Computed values

Calculations on orthorhombic Cs3Li2GeAsP2 (space group No. 21) with rev-vdW-DF2 yield an average volume per atom of 27.6 Å^3/atom.

With HSE, we obtain for triclinic Rb11La8Ta12O47(OH) (space group No. 1) an E_form of -2.87 eV atom⁻¹.

Calculations on rhombohedral MgZrF6 (space group No. 148) with r²SCAN yield an E_form of -3.99 eV atom⁻¹.

Calculations on tetragonal MnAl2SnN4 (space group No. 82) with r²SCAN yield a crystallographic density Dx of 4.87 g/cm^3, a decomposition energy (negative if stable) of 102 meV atom⁻¹ and an E_coh of 4.97 eV atom⁻¹.

With r²SCAN, we obtain for a neutral O vacancy in monoclinic Bi5Ir2O12 (space group No. 12) a total magnetic moment change ΔM upon vacancy formation of 0.53 μ_B.

Calculations on trigonal KSc6Te6Se3 (space group No. 162) with r²SCAN+rVV10 yield a magnetization M of 0.00 μB per atom.

With r²SCAN, we obtain for rhombohedral Cd4ZnO5 (space group No. 160) a magnetization M of 0.00 μB per atom.

With RPBE, we obtain for a tetragonal Zr2AgH3(001) slab (space group No. 129) a ΔE_H (RPBE) of -0.11 eV, a ΔE_N (RPBE) of -0.44 eV and a hydrogen adsorption energy minus nitrogen adsorption energy calculated with the RPBE functional of 0.34 eV.

With r²SCAN+rVV10, we obtain for tetragonal CdZn3S4 (space group No. 121) a crystallographic density Dx of 4.39 g/cm^3, a decomposition energy (negative if stable) of 10 meV atom⁻¹ and an E_coh of 3.25 eV atom⁻¹.

Calculations on RbMo2O4 (space group P-1) with HSE yield a computed Eg^dir of 0.75 eV.

Calculations on a neutral N vacancy in monoclinic Hf8C3N4 (space group No. 12) (N-rich growth conditions) with r²SCAN yield a formation energy of 3.53 eV.

With r²SCAN, we obtain for Na2Ti4Nb5N11 (space group P-6m2) an average volume per atom of 10.6 Å^3/atom.

Calculations on hexagonal KCo2Al9 (space group No. 191) with r²SCAN yield a shear elastic modulus of 60 GPa and a modulus of elasticity of 145 GPa.

Calculations on monoclinic KNaGa2O4 (space group No. 5) with HSE yield an average volume per atom of 14.1 Å^3/atom.

Calculations on trigonal Ca3PbSnAs2Se2 (space group No. 164) with r²SCAN+rVV10 yield a crystallographic density Dx of 5.22 g/cm^3, a decomposition energy (negative if stable) of 6 meV atom⁻¹ and an E_coh of 4.14 eV atom⁻¹.

Calculations on orthorhombic Ga4Sb3As (space group No. 31) with r²SCAN+rVV10 yield a magnetization M of 0.00 μB per atom.

With r²SCAN+U, we obtain for andradite (Ca3Fe2Si3O12) an E_form of -2.97 eV atom⁻¹. In the lab, it shows a formation enthalpy of -5770 kJ/mol (andradite, 298 K, optimized from reaction equilibria, phase equilibria).

With r²SCAN, we obtain for hexagonal W2Ir2C (space group No. 194) an average volume per atom of 13.1 Å^3/atom.

With HSE06+D3, we obtain for TlBi4In6SbS18 (space group Pm) an E_form of -0.54 eV atom⁻¹.

With r²SCAN, we obtain for orthorhombic LiSi2N3 (space group No. 36) an E_form of -1.32 eV atom⁻¹.

Calculations on chalcopyrite CuBSe2 (space group I-42d) with HSE06+D3 yield an E_form of -0.24 eV atom⁻¹.

With r²SCAN, we obtain for a neutral Se vacancy in tetragonal KLa2AlSe5 (space group No. 140) (remark: unsure) a total magnetic moment change ΔM upon vacancy formation of 0.00 μ_B.

With r²SCAN, we obtain for rhombohedral Co4GaGe3 (space group No. 146) a max. atomic moment of 0.89 μ_B, a μ0M of 0.36 T, a Fermi-level spin polarization magnitude of 100 % and a magnetic energy difference ΔE = E_other − EFM (lowest-energy other order) of 16 meV per magnetic atom.

Calculations on CuMgAsO4 (space group Cmcm) with r²SCAN yield a shear elastic modulus of 57 GPa and a modulus of elasticity of 148 GPa.

Calculations on KTi2OTe2 (space group P4/mmm) with r²SCAN+rVV10 yield an average volume per atom of 23.2 Å^3/atom.

With PET-MAD, on structures that it relaxed and DFT didn't, we obtain for the (110) surface of Ga17As15 (space group I-43m) (remark: on the Ga5As3 side of (110), next to Ga) a MLIP activation barrier Ea for H2 dissociation from the gas phase at MLIP-optimized geometries of 0.49 eV, a MLIP activation barrier Ea for dissociation of adsorbed H2 at MLIP-optimized geometries of 0.65 eV, an ETS for H2 dissociation (relaxed and evaluated with an ML potential) of 0.49 eV and an E_ads(dissociated H2, adjacent fragments, MLIP//MLIP) of -0.33 eV.

Calculations on an orthorhombic LaPrNi8Ru2(110) slab (space group No. 47) with r²SCAN yield a surface energy γ of 1.81 J/m2.

With r²SCAN+U+rVV10, we obtain for trigonal Ni2TiRe2TeO14 (space group No. 163) a magnetization M of 0.00 μB per atom.

With r²SCAN+rVV10, we obtain for tetragonal KIr4Al3Sn (space group No. 129) an E_form of -0.73 eV atom⁻¹.

With r²SCAN+D4, we obtain for orthorhombic GaGe2Si15Te2 (space group No. 36) an interlayer slip barrier per unit area of 1.02 meV/Å².

Calculations on monoclinic CsBe6Si9P15 (space group No. 8) with r²SCAN+rVV10 yield an E_form of -0.43 eV atom⁻¹.

With r²SCAN+U, we obtain for the (10-4) surface of Ba6Cm2Mo3O18 (space group P-1) (remark: with the H2O split) a H2O adsorption energy of -2.09 eV.